gaseous BH2OH, 10 Pa in 100 Pa of N2; unimolecular rate theory on PBE0-D3(BJ) (remark: the same calculation in ωB97M-V missed its lab check on main-group rates); log₁₀ of the overall single-step unimolecular decomposition rate (s⁻¹) at 100 °C: -19.9; log₁₀ of the overall single-step unimolecular decomposition rate (s⁻¹) at 200 °C: -13.3; log₁₀ of the overall single-step unimolecular decomposition rate (s⁻¹) at 300 °C: -9.0; log₁₀ of the overall single-step unimolecular decomposition rate (s⁻¹) at 400 °C: -6.0; temperature at which the overall one-step unimolecular dissociation rate reaches 0.01 s⁻¹: 605 °C
gaseous SiCl3OH, 10 Pa in 100 Pa of N2; unimolecular rate theory on CCSD(T)//PBE0-D3(BJ) (remark: the same calculation in ωB97M-V missed its lab check on main-group rates); log₁₀ of the overall single-step unimolecular decomposition rate (s⁻¹) at 100 °C: -22.5; log₁₀ of the overall single-step unimolecular decomposition rate (s⁻¹) at 200 °C: -15.0; log₁₀ of the overall single-step unimolecular decomposition rate (s⁻¹) at 300 °C: -10.1; log₁₀ of the overall single-step unimolecular decomposition rate (s⁻¹) at 400 °C: -6.7; temperature at which the overall one-step unimolecular dissociation rate reaches 0.01 s⁻¹: 610 °C
gaseous SiH3OCH(CH3)2, 10 Pa in 100 Pa of N2; unimolecular rate theory on CCSD(T)//PBE0-D3(BJ) (remark: the same calculation in ωB97M-V missed its lab check on main-group rates); log₁₀ of the overall single-step unimolecular decomposition rate (s⁻¹) at 100 °C: -22.6; log₁₀ of the overall single-step unimolecular decomposition rate (s⁻¹) at 200 °C: -14.9; log₁₀ of the overall single-step unimolecular decomposition rate (s⁻¹) at 300 °C: -9.9; log₁₀ of the overall single-step unimolecular decomposition rate (s⁻¹) at 400 °C: -6.4; temperature at which the overall one-step unimolecular dissociation rate reaches 0.01 s⁻¹: 580 °C
gaseous Hf(CH3)2Cp2, 10 Pa in 100 Pa of N2; unimolecular rate theory on ωB97M-V//PBE0-D3(BJ) (remark: this method missed its lab check on main-group rates; faster routes may be missing); log₁₀ of the overall single-step unimolecular decomposition rate (s⁻¹) at 100 °C: -14.4; log₁₀ of the overall single-step unimolecular decomposition rate (s⁻¹) at 200 °C: -8.7; log₁₀ of the overall single-step unimolecular decomposition rate (s⁻¹) at 300 °C: -5.1; log₁₀ of the overall single-step unimolecular decomposition rate (s⁻¹) at 400 °C: -2.4; temperature at which the overall one-step unimolecular dissociation rate reaches 0.01 s⁻¹: 420 °C
gaseous Cu(dmap)2, 10 Pa in 100 Pa of N2, dmap: 1-dimethylamino-2-propoxide; unimolecular rate theory on ωB97M-V//PBE0-D3(BJ) (remark: this method missed its lab check on main-group rates); log₁₀ of the overall single-step unimolecular decomposition rate (s⁻¹) at 100 °C: -8.0; log₁₀ of the overall single-step unimolecular decomposition rate (s⁻¹) at 200 °C: -3.4; log₁₀ of the overall single-step unimolecular decomposition rate (s⁻¹) at 300 °C: -0.4; log₁₀ of the overall single-step unimolecular decomposition rate (s⁻¹) at 400 °C: 1.7; temperature at which the overall one-step unimolecular dissociation rate reaches 0.01 s⁻¹: 245 °C
gaseous BH2F, 10 Pa in 100 Pa of N2; unimolecular rate theory on PBE0-D3(BJ) (remark: the same calculation in ωB97M-V missed its lab check on main-group rates); log₁₀ of the overall single-step unimolecular decomposition rate (s⁻¹) at 100 °C: -43.0; log₁₀ of the overall single-step unimolecular decomposition rate (s⁻¹) at 200 °C: -31.5; log₁₀ of the overall single-step unimolecular decomposition rate (s⁻¹) at 300 °C: -24.1; log₁₀ of the overall single-step unimolecular decomposition rate (s⁻¹) at 400 °C: -18.9
gaseous Al(C2H5)3, 10 Pa in 100 Pa of N2; unimolecular rate theory on CCSD(T)//PBE0-D3(BJ) (remark: the same calculation in ωB97M-V missed its lab check on main-group rates); log₁₀ of the overall single-step unimolecular decomposition rate (s⁻¹) at 100 °C: -5.7; log₁₀ of the overall single-step unimolecular decomposition rate (s⁻¹) at 200 °C: -1.8; log₁₀ of the overall single-step unimolecular decomposition rate (s⁻¹) at 300 °C: 0.8; log₁₀ of the overall single-step unimolecular decomposition rate (s⁻¹) at 400 °C: 2.6; temperature at which the overall one-step unimolecular dissociation rate reaches 0.01 s⁻¹: 195 °C
gaseous Zr(N(CH3)2)3Cp, 10 Pa in 100 Pa of N2; unimolecular rate theory on ωB97M-V//PBE0-D3(BJ) (remark: this method missed its lab check on main-group rates); log₁₀ of the overall single-step unimolecular decomposition rate (s⁻¹) at 100 °C: -9.5; log₁₀ of the overall single-step unimolecular decomposition rate (s⁻¹) at 200 °C: -3.5; log₁₀ of the overall single-step unimolecular decomposition rate (s⁻¹) at 300 °C: 0.3; log₁₀ of the overall single-step unimolecular decomposition rate (s⁻¹) at 400 °C: 2.1; temperature at which the overall one-step unimolecular dissociation rate reaches 0.01 s⁻¹: 235 °C
gaseous SiBr2(CH3)2, 10 Pa in 100 Pa of N2; unimolecular rate theory on ωB97M-V//PBE0-D3(BJ) (remark: this method missed its lab check on main-group rates; faster routes may be missing); log₁₀ of the overall single-step unimolecular decomposition rate (s⁻¹) at 100 °C: -30.4; log₁₀ of the overall single-step unimolecular decomposition rate (s⁻¹) at 200 °C: -21.1; log₁₀ of the overall single-step unimolecular decomposition rate (s⁻¹) at 300 °C: -15.0; log₁₀ of the overall single-step unimolecular decomposition rate (s⁻¹) at 400 °C: -10.6; temperature at which the overall one-step unimolecular dissociation rate reaches 0.01 s⁻¹: 705 °C
gaseous Al(N(CH3)2)2Cl, 10 Pa in 100 Pa of N2; unimolecular rate theory on ωB97M-V//PBE0-D3(BJ) (remark: this method missed its lab check on main-group rates); log₁₀ of the overall single-step unimolecular decomposition rate (s⁻¹) at 100 °C: -11.4; log₁₀ of the overall single-step unimolecular decomposition rate (s⁻¹) at 200 °C: -6.2; log₁₀ of the overall single-step unimolecular decomposition rate (s⁻¹) at 300 °C: -2.7; log₁₀ of the overall single-step unimolecular decomposition rate (s⁻¹) at 400 °C: -0.3; temperature at which the overall one-step unimolecular dissociation rate reaches 0.01 s⁻¹: 325 °C
gaseous Ti(N(CH3)2)4, 10 Pa in 100 Pa of N2; unimolecular rate theory on ωB97M-V//PBE0-D3(BJ) (remark: this method missed its lab check on main-group rates); log₁₀ of the overall single-step unimolecular decomposition rate (s⁻¹) at 100 °C: -8.8; log₁₀ of the overall single-step unimolecular decomposition rate (s⁻¹) at 200 °C: -4.0; log₁₀ of the overall single-step unimolecular decomposition rate (s⁻¹) at 300 °C: -1.0; log₁₀ of the overall single-step unimolecular decomposition rate (s⁻¹) at 400 °C: 1.2; temperature at which the overall one-step unimolecular dissociation rate reaches 0.01 s⁻¹: 260 °C
gaseous AlH2(acac), 10 Pa in 100 Pa of N2, acac: acetylacetonate; unimolecular rate theory on PBE0-D3(BJ) (remark: the same calculation in ωB97M-V missed its lab check on main-group rates); log₁₀ of the overall single-step unimolecular decomposition rate (s⁻¹) at 100 °C: -13.8; log₁₀ of the overall single-step unimolecular decomposition rate (s⁻¹) at 200 °C: -8.2; log₁₀ of the overall single-step unimolecular decomposition rate (s⁻¹) at 300 °C: -4.5; log₁₀ of the overall single-step unimolecular decomposition rate (s⁻¹) at 400 °C: -1.9; temperature at which the overall one-step unimolecular dissociation rate reaches 0.01 s⁻¹: 395 °C